Computed values

Formula & Symmetry & observed & Method & Computed bandgap [eV] \\
\hline
α-cristobalite GeO2 & P41212 & GeO2 (amorphous): optical gap 5.6 eV (absorption edge, fused glass) & hybrid DFT (HSE06) & 5.45 \\